When an isolated sheet of rhombohedral NbLaN₂Cl₂ in R3m, rhombohedral (1 layer) is calculated with PBE+D3(BJ) (remark: doubtful), the electron affinity is 5.30 eV.

When S substituting for I (4-fold site) in CsPbI3 in I4/mcm (16.7% S) is calculated with DFT-PBE, the lattice constant a is 8.504 Å, the lattice constant c is 12.91 Å, the mean distance from the doped site to its 2 nearest neighbours is 2.642 Å and the change in volume per atom is -8.421 %.

We ran DFT-PBEsol on the (1 0 0) surface plane of monoclinic ordered CoGe₀.₅Si₀.₅ in P2₁, monoclinic (8.9 Å film) and found that its work function is 4.59 eV.

When the (100) surface of HgMg4Te5 in I-4 (5.1 Å film) is calculated with DFT-r2SCAN, the mean distance to the nearest neighbour is 2.703 Å, the distance between the film's outermost nuclei is 4.271 Å and the shortest distance between two atoms is 2.640 Å.